Formula, Symmetry, Case, Functional, "4-phonon scattering normalised by total scattering for heat-transporting modes at room temperature (phonon Boltzmann equation, HSE06 hybrid DFT) [%]", "Λ at κ_cum/κ_L = 0.5 (HSE06 phonon BTE, 300 K) [nm]"
MgMnTe2, I-42d, temperature: 300, HSE06, 26.7, 314.0
BiMoO4, No. 2, temperature: 300, HSE06, 17.7, 4.7